{"formula": "TiSi/CdZnTe2(110) metal-semiconductor junction", "xc": "r²SCAN", "interfacial energy [J/m^2]": 0.826}
{"formula": "Ru2Si on GaAs(110)", "xc": "r²SCAN", "interfacial energy [J/m^2]": 0.524}
{"formula": "ZrN on AlSb(110)", "xc": "r²SCAN", "interfacial energy [J/m^2]": 1.40}
{"formula": "Ag/CdSe(000-1) metal-semiconductor junction", "xc": "r²SCAN", "interfacial energy [J/m^2]": 0.552}
{"formula": "Cr3Ge/Ge(111) metal-semiconductor junction", "xc": "r²SCAN", "interfacial energy [J/m^2]": 1.71}
{"formula": "Ag/BeTe(001) metal-semiconductor junction", "xc": "r²SCAN", "interfacial energy [J/m^2]": 0.752}
{"formula": "Tm/GaAs(110) metal-semiconductor junction", "xc": "r²SCAN", "interfacial energy [J/m^2]": -3.34}
{"formula": "Sb/GaAs(001) metal-semiconductor junction", "xc": "r²SCAN", "interfacial energy [J/m^2]": 0.652}
{"formula": "Ta on InAs(110)", "xc": "r²SCAN", "interfacial energy [J/m^2]": 0.0604}
{"formula": "Er3Si5/AlSb(110) metal-semiconductor junction", "xc": "r²SCAN", "interfacial energy [J/m^2]": -0.0975}
{"formula": "LaSi/Cd2SeTe(110) metal-semiconductor junction", "xc": "r²SCAN", "interfacial energy [J/m^2]": -1.05}
{"formula": "TaB2/AlAs(110) metal-semiconductor junction", "xc": "r²SCAN", "interfacial energy [J/m^2]": 1.43}